At the r2SCAN level, Cu₂ZnSnTe₂Se₂ (space group P1) shows a density of 5.83 g cm⁻³, a decomposition energy (negative if stable) of 31 meV atom⁻¹ and a cohesion energy of 3.13 eV atom⁻¹. At the derived from HSE06, and from the study of self-trapping (r²SCAN, with the carrier's self-interaction removed), with any spin-orbit correction level, ordered Mg₀.₅Zn₀.₅O (space group P3m1) shows a computed band gap (including any spin-orbit correction) minus the self-trapped hole level depth of 2.84 eV. According to the study of a defect in DD-RSH-CAM (with r²SCAN+rVV10's lattice and size correction), Fᵢ in Tl₂TeO₃ (space group P2₁/c) has a donor ionisation energy E_C − E_D calculated with DD-RSH-CAM of 2.13 eV, a defect acceptor level above the VBM (DD-RSH-CAM) of 1.50 eV and a deepest defect level from the nearest band edge (DD-RSH-CAM) of 1.50 eV. According to r2SCAN, ScIrGe (space group Pnma) has an equilibrium crystal shape (ECS) elongation of 1.05, an equilibrium morphology flatness of 1.12, a percentage of total facet area from the dominant form in the equilibrium morphology of 30 %, an average surface energy γ_avg of the Wulff particle of 1.686 J m⁻², a formation energy of a 5 nm nanoparticle of -0.812 eV atom⁻¹ and a Wulff shape sphericity Ψ of 0.94. At the r²SCAN+rVV10 level, a (10-11)-oriented Pt₃CuAs₈ surface (space group R-3) shows a surface energy per unit area of 1.19 J m⁻². According to r²SCAN+rVV10, Ca3CuAg2 (space group Pnma) has a density of 4.31 g cm⁻³, a decomposition energy (negative if stable) of 22 meV atom⁻¹, a cohesion energy of 3.05 eV atom⁻¹ and a DOS(E_F) of 0.38 per eV per atom. According to r²SCAN+rVV10, Na₃OCl (space group Pm-3m) has a net magnetization of 0.00 μ_B/atom. At the r2SCAN level, Sr₃Fe₂TeO₉ (space group C2/m) shows a mean atomic volume of 12.3 A^3/atom. According to r2SCAN, a (101)-oriented Y₂Pt₄AlSi₃ surface (space group P-4m2) has a surface energy per unit area of 1.57 J m⁻². At the G0W0@r²SCAN (with r²SCAN's spin-orbit coupling added) level, RbSbF₅ (space group P1) shows a computed direct bandgap E_g,dir (G0W0 with SOC) of 7.94 eV and a computed energy of the minimum direct gap above E_g in G₀W₀ with SO coupling of 0.68 eV. According to r2SCAN, Ti₃TaC₂N₂ (space group R-3m) has a net magnetization of 0.00 μ_B/atom. At the r²SCAN+rVV10 level, a (10-1)-oriented NbV₅C₃ surface (space group C2/m) shows a surface energy per unit area of 3.25 J m⁻². At the r2SCAN level, a neutral O vacancy in Ba3Ru2O9 (space group R-3m) (O-rich) shows a formation enthalpy of 1.02 eV. At the derived from the study of a defect (r²SCAN, against HSE06's band edges), and from the study of self-trapping (r²SCAN, with the carrier's self-interaction removed) level, Ba₂Y₂O₅ (space group C2/m) shows an energy to replace an electron hole with H⁺ of -1.13 eV. At the the study of a defect (r²SCAN, along one configuration coordinate) level, Si_{N} in MgB₉N (space group R-3m) shows a full width at half height of the defect luminescence band at room temperature of 0.46 eV and a defect Huang-Rhys factor S of 8.5. According to HSE06, Mg3CdS4 (space group P-43m) has a computed minimum direct band gap of 3.83 eV and a computed band gap with SOC of 3.80 eV. At the r²SCAN+rVV10 level, the (01-18) surface of Cs2Na2Bi (space group R-3m) shows a vacuum work function of 1.88 eV. At the r²SCAN, against HSE06's band edges level, interstitial Ni in ZnMoO4 (space group P-1) shows a donor ionization energy of 1.16 eV and a min(E_T − E_V, E_C − E_T) for the deepest defect level of 2.50 eV. At the r2SCAN level, a neutral S vacancy in Ag2MgSiSe3S (space group Pc) (S-rich) shows a formation enthalpy of 2.70 eV. At the r²SCAN+rVV10 level, Cd₃SeS₂ (space group Fdd2) shows a density of 5.09 g cm⁻³, a decomposition energy (negative if stable) of 5 meV atom⁻¹ and a cohesion energy of 2.90 eV atom⁻¹. At the r²SCAN+rVV10 level, the (0001) surface of Ra5V3O12F (space group P63/m) (remark: the crystal distorts in a learned potential) shows a semi-local DFT electron affinity (EA) of 1.09 eV and a depth of the valence band maximum below the vacuum level in semilocal DFT of 5.47 eV. At the optB86b-vdW level, LiHgAsO₄ (space group I-4) shows a formation energy of -1.31 eV atom⁻¹. According to the study of doping limits (r²SCAN+rVV10, against HSE06's band edges), Ta₃SeI₇ (space group P6₃mc) has an n-type Fermi-level pinning position below the conduction band edge of -0.08 eV and a p-type Fermi-level pinning energy above the valence-band maximum of -0.02 eV. According to r2SCAN, Mn₂Al₂As (space group C2/m) has a net magnetization of 0.00 μ_B/atom. According to r²SCAN+rVV10, a (101)-oriented BaY₂S₄ surface (space group Pnma) has a surface energy per unit area of 0.90 J m⁻². At the r²SCAN+rVV10 level, a (11-1)-oriented ordered ZnSiAs₀.₅P₁.₅ surface (space group C2) (remark: about 0.5 eV less on a face of like energy) shows a semi-local DFT electron affinity (EA) of 4.09 eV and a depth of the valence band maximum below the vacuum level in semilocal DFT of 5.51 eV. At the HSE06+D3 level, Pb3(BO3)2 (space group C2/m) shows a mean atomic volume of 14.8 A^3/atom. According to r2SCAN, Ti3NbN4 (space group Pm-3m) has a formation energy of -1.73 eV atom⁻¹. At the r2SCAN level, a (001)-oriented Cr₃C₂ surface (space group Cmcm) shows a surface energy per unit area of 2.18 J m⁻². Experiment gives CuGaTe2 (I-42d) a cohesive energy of 3.239 eV per atom (heat of atomization). Experiment gives CuGaTe2 (chalcopyrite, I-42d) a density of 5.99 g/cm³. At the r2SCAN level, CuAu-type CuGaTe₂ shows a density of 5.90 g cm⁻³, a decomposition energy (negative if stable) of 8 meV atom⁻¹ and a cohesion energy of 3.16 eV atom⁻¹. According to G0W0@r²SCAN (with r²SCAN's spin-orbit coupling added), Ge₂SiS₆ (space group Ibam) has a computed direct bandgap E_g,dir (G0W0 with SOC) of 3.54 eV and a computed energy of the minimum direct gap above E_g in G₀W₀ with SO coupling of 0.26 eV. At the r2SCAN level, a (100)-oriented Ta₄Ni₂C surface (space group Fd-3m) (spin-unpolarized) shows a surface energy per unit area of 3.32 J m⁻².